DFT results

rhombohedral Ti2GaC (titanium gallium carbide) [R3m, rhombohedral] by DFT-r2SCAN -> lattice constant a 3.059 Å, lattice constant c 20.19 Å, density 5.404 g/cm³, mean distance to the nearest neighbour 2.284 Å
orthorhombic intermetallic TaPt [Cmcm, orthorhombic], ε_biax = -3% in the (010) plane by DFT-r2SCAN -> lattice constant a 2.718 Å, lattice constant b 10.68 Å, lattice constant c 4.435 Å, density 19.40 g/cm³, mean distance to the nearest neighbour 2.718 Å, shortest distance from Ta to its first shell of neighbours 2.718 Å
Al5N2P2As [R3m], -3% uniaxial strain along [1-100] by DFT-r2SCAN -> lattice constant a 3.517 Å, lattice constant c 44.82 Å, density 3.048 g/cm³, mean distance to the nearest neighbour 2.102 Å, shortest distance from P to its first shell of neighbours 2.260 Å, longest distance from P to its first shell of neighbours 2.343 Å
1T-HfSe2 [P-3m1] by r²SCAN+D3(BJ) -> lattice constant a 3.751 Å, lattice constant c 6.209 Å, density 7.385 g/cm³, mean distance to the nearest neighbour 2.667 Å, mean distance from Se to its 3 nearest neighbours 2.667 Å; vs measured: a = 3.733, c = 6.146 Å (C6), density = 7.46 g/cm³